DFT results

According to DFT-r2SCAN, Y3RhGa3Ge2 (space group P-62m) has an interband ε2 (3 eV) of 19 and an interband ε2 (5 eV) of 8.7. According to r2SCAN+rVV10, Ca3Bi4 (space group Cmcm) has an interband ε2 (0.5 eV) of 32, an interband ε2 (0.75 eV) of 16, an interband ε2 (1 eV) of 18, an interband ε2 (1.25 eV) of 25, an interband ε2 (1.5 eV) of 24 and an interband ε2 (2 eV) of 19. At the DFT-r2SCAN level, WC-type MoC shows an interband ε2 (3 eV) of 30 and an interband ε2 (5 eV) of 11. At the DFT-r2SCAN level, Cu2Ge (space group P4/nmm) shows an interband ε2 (0.5 eV) of 73, an interband ε2 (0.75 eV) of 47, an interband ε2 (1 eV) of 28, an interband ε2 (1.25 eV) of 15, an interband ε2 (1.5 eV) of 9.0 and an interband ε2 (2 eV) of 5.8. At the DFT-r2SCAN level, Pd2Zn2In (space group P4/mbm) shows an interband ε2 (3 eV) of 9.5 and an interband ε2 (5 eV) of 5.9. According to DFT-r2SCAN, Ti3Co2Zn3 (space group P-62m) has an interband ε2 (0.5 eV) of 106, an interband ε2 (0.75 eV) of 47, an interband ε2 (1 eV) of 43, an interband ε2 (1.25 eV) of 26, an interband ε2 (1.5 eV) of 26 and an interband ε2 (2 eV) of 27. According to DFT-r2SCAN, Sr4PtCu3 (space group Pmm2) has an interband ε2 (0.5 eV) of 37, an interband ε2 (0.75 eV) of 23, an interband ε2 (1 eV) of 18, an interband ε2 (1.25 eV) of 16, an interband ε2 (1.5 eV) of 14 and an interband ε2 (2 eV) of 12. According to DFT-r2SCAN, Pd8ZnBi2 (space group C2/m) has an interband ε2 (0.5 eV) of 97, an interband ε2 (0.75 eV) of 59, an interband ε2 (1 eV) of 39, an interband ε2 (1.25 eV) of 33, an interband ε2 (1.5 eV) of 28 and an interband ε2 (2 eV) of 20.